First-principles data

## amorphous InGaZnO4 (cooled at 270 K/ps), O atom (neighbours Zn at 1.96 Å (which has 4 O), Zn at 1.97 Å (3 O), Ga at 2.11 Å (5 O), In at 2.19 Å (6 O); 3.38 Å from the defect) at an O vacancy holding one H (charge -1; as H on metal; the missing O was bonded to 1 In, 1 Ga and 2 Zn; nearest metals Ga at 1.9 Å, Zn at 2.1 Å, In at 2.3 Å, Ga at 2.4 Å and Zn at 2.5 Å)
r2SCAN results
remark: such values missed their lab check; a learned potential made the glass; metals trap two of the electrons, and in HSE06 such forms are almost never as stable as charge +1
¹⁷O quadrupolar coupling constant C_Q: 2.15 MHz
quadrupolar asymmetry: 0.50

## deposition of ruthenium on Ru(0001) by thermal ALD cycles of Ru(C6H6)(1,3-C6H8)/NH3/H2, doses: 10 Pa for 2 s then 100 Pa for 10 s then 100 Pa for 10 s, with 5 s purges, chd: 1,3-cyclohexadiene
a mean-field microkinetic model on rev-vdW-DF2 (worse than guessing on published processes) results
remark: this model missed its lab check; the model has no sink for the precursor's carbon, so any that stays limits growth; unlimited, CVD-like growth from an endless supply of gas, with solid C favoured
net per-cycle Ru growth at 100 °C: 5.8 atoms/nm²

## beta-Si3N4 (P63/m), O on N's site, on the N site with 3 Si neighbours at a mean 1.73 Å, net spin 0 μB at charge +1 and 1 μB at charge 0
HSE06 results
remark: one charge is never the lowest (negative U); one vibration describes it poorly; from an extrapolated curve; such barriers missed their lab check, and real ones can be far lower
classical activation energy for electron capture at charge +1, from the CC diagram: 0.36 eV
Marcus electron-capture barrier, q = +1: 0.11 eV
Marcus activation energy for hole capture by the defect in charge state 0: 0.20 eV

## α-quartz SiO2(0001) with 9.7 geminal silanols per nm², after replacing 3.5 OH per nm² by F, 1.44 nm² cell
r²SCAN+rVV10 results
remark: from a provisional projection
mean ICOHP for F-Si pairs where the added F binds to 1 Si: -9.03 eV
average F–Si ICOBI of added F atoms coordinated to 1 Si: 0.67